Simulation summary

crystal; space group; functional; result
MgCdCl2; C2/m; rVV10; "direction-averaged hole mass m_h (harmonic mean) 0.358 m₀; shear modulus (VRH average) 7.38 GPa; Hill-averaged Young's modulus 19.31 GPa; structural energy difference relative to the R-3m form -14.65 meV/atom; Poisson's ratio (Hill) 0.309"
CaCu2Al; P63/mmc; PET-OMAD-S (machine-learned potential); formation energy per atom -0.2 eV/atom